Relaxed structures from a DFT study of these cases:
- an N vacancy with added H near the interface of Al2O3 on GaN(0001)
- an N vacancy near the interface of Al2O3 on GaN(0001)

They can include metastable forms and reference structures, such as a clean host or a free molecule. Learned potentials proposed many of the starting structures, and made any amorphous part.

A periodic cell (Al52Ga75H5N74O79), relaxed in r2SCAN:
285
Lattice="11.4785 0 0 -0.4415 11.47 0 -0.3313 -0.3754 23.6772" pbc="T T T"
N 7.872 5.492 0.035
N 0.797 10.084 0.031
N 8.752 2.455 0.109
N 2.532 4 0.076
N 10.963 4.781 0.124
N 6.973 8.55 0.141
N 6.552 0.172 0.223
N 0.345 1.683 0.191
N 4.756 6.26 0.164
N 1.693 7.058 0.244
N 3.913 9.365 0.183
N 10.053 7.826 0.284
N 9.162 10.882 0.279
Ga 5.169 1.479 0.669
Ga 2.167 2.191 0.704
Ga 7.366 3.733 0.672
Ga 4.32 4.463 0.746
Ga 2.55 10.625 0.738
Ga 8.313 0.729 0.849
Ga 10.487 3.005 0.773
Ga 1.234 5.24 0.8
Ga 9.588 6 0.804
Ga 6.567 6.747 0.762
Ga 3.492 7.571 0.812
Ga 0.351 8.352 0.827
Ga 5.682 9.827 0.813
Ga 10.974 11.332 0.797
Ga 8.696 9.077 0.883
N 5.203 1.439 2.657
N 2.129 2.201 2.673
N 10.525 2.971 2.725
N 7.416 3.725 2.67
N 4.324 4.482 2.704
N 1.248 5.262 2.739
N 6.558 6.784 2.719
N 3.459 7.562 2.746
N 5.675 9.855 2.748
N 2.553 10.624 2.7
N 10.974 11.37 2.74
N 8.311 0.69 2.775
N 9.638 6.013 2.754
N 0.374 8.327 2.76
N 8.75 9.086 2.805
Ga 3.449 0.935 3.34
Ga 5.66 3.211 3.327
Ga 4.789 6.266 3.336
Ga 6.53 0.185 3.359
Ga 0.374 1.692 3.364
Ga 8.749 2.483 3.37
Ga 2.566 3.976 3.361
Ga 10.968 4.748 3.394
Ga 7.865 5.495 3.355
Ga 1.694 7.042 3.386
Ga 10.086 7.8 3.397
Ga 6.981 8.566 3.394
Ga 3.892 9.364 3.35
Ga 0.814 10.104 3.405
Ga 9.202 10.881 3.399
N 6.549 0.185 5.306
N 3.445 0.937 5.301
N 0.375 1.683 5.325
N 8.771 2.468 5.326
N 5.671 3.218 5.287
N 2.562 3.984 5.32
N 7.887 5.508 5.305
N 4.804 6.274 5.28
N 1.704 7.04 5.328
N 7.003 8.586 5.334
N 3.9 9.373 5.293
N 9.216 10.877 5.348
N 10.982 4.747 5.351
N 10.107 7.801 5.35
N 0.809 10.089 5.352
Ga 5.211 1.442 5.942
Ga 7.433 3.733 5.947
Ga 4.341 4.494 5.913
Ga 6.569 6.79 5.928
Ga 3.486 7.571 5.896
Ga 5.669 9.871 5.938
Ga 8.319 0.679 5.957
Ga 2.13 2.203 5.979
Ga 10.54 2.96 5.982
Ga 1.264 5.276 6.008
Ga 9.645 6.019 5.97
Ga 0.397 8.298 6.02
Ga 8.784 9.084 5.973
Ga 2.569 10.626 5.967
Ga -0.496 11.373 6.003
N 3.552 7.595 7.801
N 8.329 0.668 7.91
N 5.197 1.443 7.889
N 2.122 2.206 7.946
N 10.552 2.949 7.947
N 7.438 3.733 7.898
N 4.336 4.502 7.857
N 9.646 6.015 7.923
N 6.605 6.809 7.867
N 8.816 9.081 7.924
N 5.687 9.893 7.88
N 2.553 10.625 7.918
N -0.033 -0.116 7.967
N 1.264 5.29 7.987
N 0.429 8.263 7.986
Ga 4.833 6.293 8.435
Ga 6.545 0.205 8.544
Ga 8.763 2.451 8.537
Ga 5.653 3.228 8.494
Ga 2.59 3.993 8.549
Ga 7.016 8.613 8.492
Ga 3.916 9.375 8.492
Ga 3.442 0.926 8.58
Ga 0.377 1.659 8.631
Ga 10.95 4.752 8.573
Ga 7.88 5.52 8.55
Ga 10.122 7.777 8.595
Ga 0.826 10.04 8.63
Ga 9.224 10.873 8.575
Ga 1.882 7.077 8.696
N 5.621 3.243 10.421
N 4.847 6.295 10.354
N 6.986 8.67 10.424
N 3.879 9.395 10.432
N 6.5 0.249 10.491
N 3.392 0.918 10.539
N 8.734 2.445 10.476
N 2.579 4.016 10.529
N 7.819 5.52 10.513
N 9.227 10.886 10.525
N 0.355 1.621 10.637
N 10.847 4.718 10.556
N 10.021 7.753 10.556
N 0.808 9.941 10.62
Ga 3.436 7.54 10.84
Ga 7.381 3.712 11.042
Ga 4.388 4.573 11.05
Ga 6.523 6.872 11.047
Ga 5.631 9.921 11.036
Ga 10.46 2.897 11.147
Ga 1.148 5.162 11.077
Ga 8.736 9.126 11.092
Ga 8.281 0.666 11.174
Ga 5.152 1.508 11.157
Ga 2.13 2.208 11.224
Ga 2.555 10.583 11.209
Ga 9.512 6.006 11.281
H 0.92 6.809 11.333
Ga -0.508 11.26 11.306
Ga 0.162 8.288 11.441
H 8.321 0.61 12.708
O 3.798 7.475 12.732
O 6.56 7.403 12.807
O 4.806 1.9 12.935
O 7.29 3.376 12.868
O 4.725 4.762 12.904
O 1.082 4.978 12.906
O 9.056 8.978 12.926
O 5.307 10.002 12.851
O 1.812 2.425 13.063
O 10.36 2.986 13.087
O 9.009 6.146 13.139
O -0.268 10.689 13.099
O 2.533 10.853 13.088
O 0.153 7.887 13.321
Al 5.569 3.3 13.735
Al 8.108 7.691 13.659
Al 5.232 8.377 13.741
Al 0.467 3.542 13.82
Al 3.957 6.09 13.838
Al 8.685 2.903 13.888
Al 4.149 10.905 13.915
Al 0.787 6.359 13.98
Al 10.522 9.223 14.14
Al 1.105 11.164 14.31
Al 2.799 2.403 14.558
O 8.608 1.333 14.755
O 2.396 6.218 14.757
O 6.926 8.63 14.841
O -0.348 5.231 14.851
Al 9.29 5.745 14.924
O 4.194 9.41 14.929
O 5.49 0.46 15.025
O 4.093 3.572 14.995
O 5.032 6.88 14.972
O 0.356 0.821 15.137
O 9.579 7.636 15.126
O 2.988 0.751 15.241
O 6.617 2.974 15.22
O 8.936 4.02 15.186
O 9.396 10.254 15.24
O 0.673 9.691 15.277
Al 10.094 0.511 15.373
O 1.326 3.151 15.385
Al 6.979 1.174 15.595
O 7.472 5.936 15.643
Al 7.906 9.639 15.952
Al 6.44 7.317 16.079
Al 7.425 4.216 16.291
Al 4.455 0.837 16.507
Al 2.384 6.489 16.51
Al 0.582 1.96 16.642
Al -0.214 5.055 16.649
Al 4.024 9.153 16.624
O 7.213 11.101 16.562
Al 4.315 3.958 16.72
O 2.537 8.22 16.839
O 10.287 1.415 16.86
O 0.717 6.463 16.921
Al 0.948 9.134 16.913
O 9.678 5.833 16.971
Al 9.565 7.62 17.041
O 7.912 8.276 17.094
O 6.106 1.444 17.214
O 3.779 2.37 17.292
O 5.27 8.03 17.311
O 5.892 4.518 17.366
O 3.213 5.22 17.406
O 10.74 8.896 17.448
O 3.944 10.738 17.446
O -0.07 3.534 17.51
O 8.472 3.815 17.775
Al 9.537 2.46 18.036
Al 7.115 0.379 18.085
O 1.459 1.376 18.111
O 1.541 9.862 18.492
Al 9.034 5.358 18.702
O 8.462 1.193 18.772
Al 3.313 2.33 18.996
O 9.67 7.227 19.018
Al 5.053 7.672 19.04
Al 10.245 9.296 19.137
Al 1.507 -0.016 19.217
Al 5.879 4.637 19.195
O 5.877 10.791 19.244
O 2.12 3.674 19.338
O 8.656 10.124 19.344
Al 4.062 10.643 19.347
O -0.652 11.011 19.334
Al 0.292 3.459 19.386
O 10.693 4.96 19.435
Al 2.911 5.321 19.369
O 4.634 6.006 19.416
O 3.729 8.802 19.417
O 10.538 2.193 19.515
O 1.662 6.639 19.461
O 3.377 0.605 19.591
Al 9.836 0.495 19.678
O 4.809 3.266 19.676
O 7.517 5.204 19.708
Al 1.929 8.441 19.654
Al -0.209 6.662 19.81
O 6.478 8.091 19.918
Al 7.088 9.686 19.855
O 0.104 8.494 20.08
O 1.571 -0.276 21.144
O 6.732 2.083 21.346
O 0.53 3.62 21.307
O 3.037 5.131 21.298
O 3.964 10.618 21.314
O 9.309 0.62 21.414
O 3.397 2.284 21.54
O 5.799 4.769 21.535
O 2.031 8.649 21.472
Al 5.242 2.938 21.564
O 8.961 3.855 21.578
O 10.778 6.308 21.553
O 7.228 9.753 21.625
Al 3.159 0.455 21.677
Al 7.598 5.126 21.652
O 8.015 6.916 21.717
O 4.824 7.639 21.741
O 10.014 9.256 21.729
Al 0.468 9.591 21.764
Al 8.349 2.129 21.898
Al 2.228 3.64 21.867
Al 10.604 4.514 21.923
Al 6.625 8.063 21.879
Al 4.472 5.893 21.979
Al 3.66 9.001 22.006
Al 9.624 7.518 22.136
Al 8.752 10.47 22.139
H -0.007 1.286 22.847
H 6.259 -0.227 22.879
H 1.359 6.709 22.901
N 3.1 0.51 23.648
N 5.267 2.861 23.645

A periodic cell (Al52Ga75H5N74O79, charge +4), relaxed in r2SCAN:
285
Lattice="11.4785 0 0 -0.4415 11.47 0 -0.3313 -0.3754 23.6772" pbc="T T T"
N 7.875 5.517 0.039
N 8.755 2.475 0.119
N 2.543 4.035 0.071
N 10.965 4.805 0.146
N 0.811 10.113 0.083
N 6.553 0.194 0.24
N 0.349 1.713 0.204
N 4.762 6.286 0.187
N 6.979 8.577 0.155
N 3.913 9.375 0.211
N 1.69 7.087 0.275
N 10.057 7.859 0.309
N 9.174 10.925 0.297
Ga 5.179 1.51 0.678
Ga 2.169 2.227 0.697
Ga 7.37 3.763 0.678
Ga 4.328 4.486 0.746
Ga 10.486 3.028 0.781
Ga 1.239 5.266 0.804
Ga 9.583 6.029 0.806
Ga 6.572 6.774 0.773
Ga 3.488 7.588 0.835
Ga 5.682 9.85 0.823
Ga 2.564 10.654 0.757
Ga 10.98 11.369 0.82
Ga 8.309 0.754 0.86
Ga 0.351 8.379 0.858
Ga 8.695 9.117 0.888
N 5.188 1.476 2.672
N 2.108 2.235 2.678
N 10.5 3.002 2.738
N 7.397 3.763 2.684
N 4.311 4.515 2.711
N 6.538 6.818 2.739
N 2.541 10.658 2.724
N 8.289 0.722 2.792
N 1.227 5.295 2.757
N 9.607 6.049 2.76
N 3.439 7.59 2.78
N 0.351 8.361 2.8
N 8.722 9.126 2.819
N 5.655 9.886 2.764
N 10.951 11.411 2.767
Ga 3.432 0.975 3.331
Ga 5.641 3.248 3.328
Ga 2.554 4.006 3.338
Ga 4.774 6.294 3.338
Ga 3.876 9.397 3.35
Ga 6.506 0.216 3.357
Ga 0.353 1.734 3.362
Ga 8.721 2.517 3.365
Ga 10.931 4.784 3.369
Ga 7.841 5.53 3.363
Ga 1.672 7.074 3.39
Ga 10.046 7.832 3.383
Ga 6.955 8.599 3.4
Ga 0.794 10.151 3.397
Ga 9.175 10.915 3.403
N 6.504 0.22 5.317
N 3.408 0.979 5.308
N 8.718 2.508 5.335
N 5.627 3.265 5.304
N 2.535 4.018 5.31
N 10.913 4.792 5.338
N 7.844 5.553 5.334
N 4.765 6.311 5.304
N 3.865 9.411 5.313
N 0.332 1.736 5.35
N 1.656 7.078 5.375
N 10.035 7.839 5.353
N 6.952 8.621 5.359
N 0.766 10.151 5.363
N 9.166 10.91 5.375
Ga 8.265 0.723 5.94
Ga 5.175 1.486 5.924
Ga 7.386 3.777 5.945
Ga 4.299 4.535 5.916
Ga 1.199 5.263 5.915
Ga 6.524 6.828 5.943
Ga 3.467 7.615 5.866
Ga 0.305 8.367 5.932
Ga 5.632 9.913 5.943
Ga 2.536 10.672 5.938
Ga 11.366 -0.044 5.98
Ga 2.1 2.25 5.954
Ga 10.476 3.014 5.953
Ga 9.595 6.063 5.979
Ga 8.72 9.116 5.975
N 3.462 7.631 7.834
N 8.254 0.718 7.912
N 5.145 1.491 7.883
N 10.472 3.029 7.936
N 7.375 3.784 7.914
N 4.269 4.558 7.892
N 1.173 5.28 7.928
N 6.52 6.85 7.91
N 0.316 8.339 7.94
N 5.621 9.93 7.915
N 2.506 10.674 7.914
N 11.36 -0.057 8.006
N 2.084 2.282 7.95
N 9.588 6.077 7.973
N 8.729 9.102 7.961
Ga 1.703 7.068 8.192
Ga 6.476 0.258 8.539
Ga 3.4 0.985 8.538
Ga 0.318 1.77 8.518
Ga 8.697 2.498 8.52
Ga 5.595 3.268 8.485
Ga 4.754 6.338 8.463
Ga 6.929 8.642 8.529
Ga 3.853 9.417 8.485
Ga 0.78 10.101 8.532
Ga 9.099 10.9 8.527
Ga 2.528 4.069 8.556
Ga 10.88 4.802 8.589
Ga 7.811 5.564 8.557
Ga 10.045 7.837 8.634
O 1.889 7.127 10.254
H 1.429 7.991 10.257
N 5.552 3.279 10.424
N 4.741 6.355 10.411
N 3.797 9.455 10.446
N 6.436 0.326 10.506
N 3.331 0.998 10.504
N 0.301 1.743 10.539
N 8.699 2.499 10.463
N 7.762 5.563 10.541
N 6.87 8.686 10.501
N 9.104 10.887 10.537
N 2.475 4.197 10.618
N 10.857 4.824 10.64
N 0.744 10.002 10.593
N 10.005 7.821 10.654
Ga -0.146 -0.081 10.784
Ga 7.326 3.739 11.035
Ga 2.074 2.322 11.097
Ga 10.407 2.984 11.147
Ga 4.343 4.595 11.068
Ga 6.463 6.874 11.091
Ga 3.658 7.712 11.117
Ga 5.568 10.03 11.07
Ga 8.212 0.749 11.198
Ga 5.072 1.56 11.169
Ga 1.093 5.453 11.156
Ga 8.61 9.122 11.159
Ga 2.489 10.688 11.158
Ga 9.466 6.049 11.312
Ga -0.014 8.49 11.69
O 0.72 6.78 12.554
H 8.267 0.613 12.731
O 7.255 3.246 12.823
O 1.865 2.45 12.934
O 4.903 4.743 12.873
O 6.28 7.236 12.935
O 3.822 7.616 12.94
O 5.193 10.149 12.876
O 4.628 1.93 12.983
O 8.655 8.769 13.011
O 2.411 10.779 13.029
O 10.3 2.775 13.058
O 8.95 6.053 13.134
O -0.126 9.461 13.26
Al 5.614 3.253 13.76
Al 4.242 6.083 13.793
Al 7.81 7.322 13.821
Al 5.194 8.617 13.799
Al 0.366 2.322 13.868
Al 8.62 2.825 13.906
O 0.059 0.554 14.128
Al 0.98 10.744 14.113
Al 3.991 11.056 14.057
Al 0.98 6.225 14.25
Al 9.941 9.03 14.199
Al 3.049 2.274 14.332
O 2.639 5.782 14.449
O -0.229 5.014 14.64
Al 9.518 5.642 14.83
O 8.657 1.29 14.856
O 6.753 8.557 14.926
O 5.613 0.475 15.032
O 4.204 3.488 14.998
O 4.166 9.485 15.007
O 3.245 0.673 15.118
O 8.955 4.012 15.117
O 9.723 7.531 15.086
O 6.734 2.952 15.185
Al 10.143 0.438 15.295
O 1.412 2.61 15.294
O 9.275 10.201 15.323
O 7.469 6.016 15.428
O 4.771 6.691 15.382
O 0.921 10.021 15.626
Al 7.039 1.16 15.668
O 1.015 6.564 16.09
Al 7.754 9.576 16.059
Al 7.49 4.242 16.224
Al 2.895 6.506 16.185
Al 6.371 7.236 16.22
Al 4.541 0.87 16.538
Al 0.05 5.109 16.462
O 10.676 1.479 16.628
O 7.135 11.043 16.641
Al 4.368 3.933 16.718
Al 4.08 9.236 16.729
O 9.928 5.784 16.823
Al 0.888 2.135 16.902
O 2.685 8.162 16.88
O 7.967 8.137 17.046
Al 1.105 9.08 17.006
Al 9.64 7.529 17.088
O 6.179 1.518 17.251
O 3.8 2.362 17.321
O 5.979 4.572 17.308
O 3.214 5.181 17.333
O 5.358 8.147 17.411
O 0.3 3.718 17.479
O 10.862 8.766 17.457
O 4.026 10.807 17.534
O 8.61 3.804 17.668
Al 9.653 2.405 17.854
Al 7.123 0.405 18.145
O 1.622 1.426 18.307
O 8.634 1.13 18.558
O 1.608 9.827 18.579
Al 9.113 5.264 18.722
O 9.671 7.073 18.931
Al 3.371 2.325 19.066
Al 5.086 7.703 19.124
Al 10.366 9.374 19.089
Al 5.918 4.651 19.188
Al 1.622 -0.041 19.313
O 10.639 2.22 19.33
Al 2.932 5.358 19.313
O 4.661 6.016 19.339
O 1.616 6.637 19.336
O 8.745 10.097 19.306
O 5.961 10.829 19.341
O -0.564 11.065 19.267
Al 0.378 3.509 19.441
O 2.199 3.705 19.402
O 10.739 4.923 19.465
O 3.76 8.816 19.493
Al 4.146 10.65 19.462
Al 9.925 0.536 19.649
O 3.467 0.592 19.684
O 4.879 3.269 19.655
O 7.572 5.146 19.68
Al 1.946 8.412 19.709
Al -0.231 6.65 19.835
O 6.54 8.105 19.947
Al 7.185 9.687 19.882
O 0.081 8.468 20.083
O 1.607 -0.286 21.186
O 6.764 2.088 21.324
O 0.547 3.611 21.326
O 3.047 5.208 21.283
O 9.357 0.663 21.361
O 4.004 10.609 21.392
O 3.437 2.32 21.534
O 5.819 4.8 21.518
O 2.025 8.617 21.509
Al 5.282 2.958 21.564
O 8.987 3.86 21.584
O 10.78 6.316 21.567
O 7.311 9.764 21.641
Al 3.206 0.474 21.719
Al 7.623 5.141 21.658
O 8.047 6.927 21.72
O 4.854 7.646 21.737
O 10.068 9.294 21.775
Al 0.488 9.6 21.836
Al 8.365 2.15 21.915
Al 2.266 3.688 21.851
Al 10.622 4.521 21.949
Al 6.661 8.083 21.9
Al 4.488 5.91 22.008
Al 3.668 8.987 22.037
Al 9.645 7.547 22.162
Al 8.809 10.517 22.157
H 6.255 -0.208 22.896
H -0.006 1.316 22.86
H 1.36 6.746 22.932
N 5.283 2.887 23.645
N 3.11 0.542 23.67

A periodic cell (Al52Ga75H5N74O79, charge +4), relaxed in r2SCAN:
285
Lattice="11.4785 0 0 -0.4415 11.47 0 -0.3313 -0.3754 23.6772" pbc="T T T"
N 7.904 5.519 0.04
N 8.781 2.479 0.126
N 2.569 4.029 0.102
N 0.842 10.107 0.06
N 6.577 0.2 0.241
N 0.372 1.715 0.208
N 10.99 4.802 0.184
N 4.785 6.283 0.184
N 7.006 8.574 0.156
N 3.95 9.379 0.217
N 1.715 7.086 0.266
N 10.087 7.847 0.29
N 9.2 10.905 0.305
Ga 5.205 1.514 0.692
Ga 2.193 2.216 0.714
Ga 7.397 3.767 0.69
Ga 10.506 3.023 0.806
Ga 4.354 4.492 0.77
Ga 1.266 5.273 0.826
Ga 9.603 6.036 0.826
Ga 6.592 6.779 0.782
Ga 3.512 7.594 0.834
Ga 5.714 9.857 0.834
Ga 2.589 10.652 0.759
Ga 11.007 11.365 0.811
Ga 8.335 0.752 0.855
Ga 0.374 8.384 0.851
Ga 8.723 9.102 0.891
N 5.192 1.504 2.674
N 2.112 2.262 2.684
N 7.398 3.79 2.686
N 4.31 4.546 2.726
N 6.533 6.842 2.742
N 2.546 10.682 2.723
N 11.398 -0.035 2.756
N 8.291 0.748 2.783
N 10.502 3.029 2.75
N 1.23 5.325 2.763
N 9.609 6.075 2.771
N 3.439 7.616 2.771
N 0.354 8.39 2.787
N 8.727 9.144 2.816
N 5.657 9.912 2.769
Ga 3.434 1.002 3.335
Ga 5.641 3.278 3.335
Ga 6.509 0.244 3.359
Ga 0.354 1.758 3.363
Ga 8.718 2.542 3.368
Ga 2.549 4.038 3.357
Ga 10.939 4.815 3.384
Ga 7.838 5.56 3.37
Ga 4.764 6.33 3.358
Ga 1.672 7.107 3.393
Ga 10.054 7.863 3.393
Ga 6.957 8.626 3.401
Ga 3.876 9.417 3.358
Ga 0.795 10.177 3.399
Ga 9.176 10.942 3.391
N 6.482 0.269 5.314
N 3.391 1.036 5.302
N 0.312 1.789 5.336
N 8.695 2.556 5.331
N 5.604 3.317 5.299
N 2.504 4.083 5.324
N 10.907 4.848 5.347
N 7.817 5.606 5.333
N 4.726 6.374 5.322
N 3.84 9.445 5.319
N 1.629 7.135 5.355
N 10.025 7.895 5.353
N 6.933 8.672 5.352
N 0.747 10.203 5.359
N 9.142 10.965 5.354
Ga 8.242 0.771 5.944
Ga 5.156 1.54 5.925
Ga 2.074 2.309 5.95
Ga 10.455 3.068 5.943
Ga 7.36 3.827 5.941
Ga 4.274 4.588 5.919
Ga 6.491 6.887 5.941
Ga 3.403 7.662 5.916
Ga 5.604 9.961 5.938
Ga 2.521 10.727 5.931
Ga 11.337 0.015 5.964
Ga 1.184 5.353 5.961
Ga 9.574 6.117 5.967
Ga 0.299 8.417 5.951
Ga 8.702 9.176 5.958
N 8.207 0.783 7.919
N 5.114 1.569 7.879
N 2.035 2.364 7.937
N 10.423 3.104 7.914
N 7.328 3.852 7.902
N 4.228 4.624 7.883
N 9.546 6.147 7.945
N 6.46 6.932 7.902
N 3.356 7.697 7.892
N 0.273 8.446 7.942
N 8.691 9.19 7.933
N 5.573 9.995 7.9
N 2.486 10.76 7.892
N 11.302 0.043 7.964
N 1.136 5.405 7.978
Ga 1.606 7.198 8.446
Ga 6.423 0.316 8.541
Ga 3.362 1.073 8.514
Ga 0.266 1.854 8.507
Ga 8.653 2.573 8.509
Ga 5.549 3.345 8.491
Ga 7.762 5.64 8.51
Ga 4.683 6.411 8.453
Ga 6.9 8.732 8.506
Ga 3.81 9.484 8.494
Ga 0.74 10.231 8.487
Ga 9.066 10.976 8.53
Ga 2.483 4.151 8.552
Ga 10.837 4.869 8.574
Ga 9.997 7.917 8.58
N 5.494 3.375 10.437
N 4.624 6.449 10.384
N 3.756 9.502 10.444
N 6.356 0.372 10.51
N 3.294 1.105 10.475
N 0.227 1.867 10.527
N 8.627 2.585 10.451
N 7.698 5.665 10.481
N 6.881 8.792 10.464
N 0.715 10.261 10.472
N 2.429 4.249 10.585
N 10.801 4.877 10.592
O 1.573 7.281 10.582
N 10.013 7.9 10.576
N 9.057 10.975 10.569
Ga 11.273 0.06 10.809
Ga 7.273 3.851 11.008
Ga 6.37 6.985 10.965
Ga 2.013 2.401 11.065
Ga 4.268 4.697 11.074
Ga 1.051 5.466 11.144
Ga 3.45 7.758 11.117
Ga 5.526 10.053 11.092
Ga 2.477 10.787 11.078
Ga 8.132 0.83 11.161
Ga 5.018 1.644 11.156
Ga 10.322 3.072 11.168
Ga 9.42 6.124 11.177
Ga 8.636 9.171 11.164
Ga 0.178 8.609 11.276
H 8.079 0.823 12.7
O 7.173 3.487 12.813
O 6.304 7.337 12.764
O 1.798 2.532 12.904
O 4.608 4.798 12.921
H 10.97 6.057 12.851
O 0.455 6.266 12.854
O 3.687 7.571 12.919
O 5.178 10.074 12.906
O 2.454 10.805 12.947
O 4.564 1.977 12.996
O 8.828 8.669 13.011
O 0.057 9.388 13.04
O 10.191 2.823 13.087
O 9.124 6.015 13.071
Al 7.819 7.294 13.599
Al 5.519 3.35 13.721
Al 0.297 2.367 13.845
Al 5.149 8.454 13.823
Al 8.418 2.773 13.924
Al 3.912 6.104 13.911
O 0.068 0.546 13.996
Al 1.018 10.734 14.007
Al 3.978 10.925 14.014
Al 10.225 8.901 14.114
Al 3.01 2.282 14.252
Al 0.562 6.286 14.725
O 8.639 1.154 14.753
O 2.36 6.061 14.79
O 6.754 8.689 14.83
O 11.035 4.823 14.928
Al 9.272 5.452 14.901
O 3.069 0.629 15.035
O 6.631 2.714 14.996
O 4.113 3.523 15.016
O 4.053 9.396 14.989
O 7.702 6.317 15.089
O 5 6.809 15.081
O 10.537 7.429 15.057
Al 10.159 0.343 15.164
O 5.454 0.363 15.184
O 9.399 10.086 15.178
O 1.381 2.588 15.272
O 8.708 3.838 15.306
O 0.892 9.977 15.526
Al 7.016 0.979 15.557
Al 7.855 9.564 15.904
Al 6.5 7.289 16.019
Al 4.197 0.654 16.448
O 10.7 1.236 16.585
Al 7.441 3.431 16.613
Al 2.498 6.356 16.561
O 7.154 10.966 16.58
Al 4.433 3.85 16.72
Al -0.309 4.832 16.719
O 0.759 6.203 16.675
Al 4.072 9.077 16.694
Al 0.882 1.909 16.799
O 9.618 5.737 16.905
O 2.578 8.091 16.911
O 8.139 8.137 16.875
Al 1.1 9.205 17.02
Al 9.793 7.517 17.081
O 6.882 1.788 17.179
O 4.077 2.205 17.336
O 6.062 4.415 17.323
O 5.413 8.027 17.321
O 3.315 5.07 17.426
O 0.1 3.353 17.536
O -0.565 8.822 17.489
O 4.008 10.699 17.496
O 8.785 3.598 17.883
Al 9.919 2.254 17.957
Al 7.369 0.403 18.086
O 1.781 1.19 18.079
O 8.877 0.977 18.629
O 1.707 9.806 18.596
Al 9.124 5.24 18.698
O 9.796 7.136 18.955
Al 3.488 2.262 19.053
Al 5.178 7.654 19.055
Al 5.972 4.631 19.221
Al 10.371 9.225 19.171
O 6.023 10.885 19.241
Al 1.679 -0.095 19.316
O 2.233 3.577 19.343
O 10.863 4.927 19.283
O -0.478 10.917 19.347
Al 3.033 5.245 19.387
O 4.741 5.983 19.354
O 1.761 6.57 19.384
O 3.858 8.774 19.426
O 8.794 10.023 19.408
Al 4.209 10.616 19.422
O 10.85 2.046 19.506
Al 0.426 3.45 19.502
O 3.535 0.569 19.688
O 4.91 3.263 19.665
O 7.616 5.161 19.672
Al 2.053 8.366 19.698
Al 10.059 0.406 19.775
Al -0.112 6.604 19.818
O 6.581 8.124 19.922
Al 7.188 9.72 19.895
O 0.204 8.405 20.115
O 1.688 -0.305 21.192
O 6.809 2.088 21.328
O 0.607 3.676 21.342
O 3.136 5.113 21.283
O 9.402 0.618 21.435
O 4.086 10.581 21.365
O 5.877 4.78 21.512
O 10.796 6.254 21.524
O 2.125 8.605 21.499
O 3.489 2.293 21.555
Al 5.326 2.944 21.607
O 9.045 3.847 21.573
Al 3.275 0.446 21.724
Al 7.673 5.131 21.674
O 8.077 6.92 21.708
O 4.904 7.623 21.738
O 10.105 9.251 21.746
O 7.294 9.773 21.658
Al 0.559 9.567 21.808
Al 8.412 2.128 21.924
Al 2.318 3.645 21.911
Al 6.694 8.076 21.898
Al 10.66 4.505 22.017
Al 4.546 5.891 22.013
Al 9.688 7.511 22.14
Al 3.743 8.978 22.053
Al 8.828 10.46 22.173
H 6.277 -0.209 22.896
H 0.009 1.318 22.864
H 1.387 6.742 22.923
N 3.144 0.537 23.674
N 5.31 2.894 23.655
